Calculated properties

Within DFT-HSE06, Ga2In4As5P in Cm (remark: doubtful: it includes the strain energy of another functional's geometry) is found to have an In2GaP3–In2GaAs3 mixing energy (Imm2 endmembers as reference) of 5.391 meV per atom.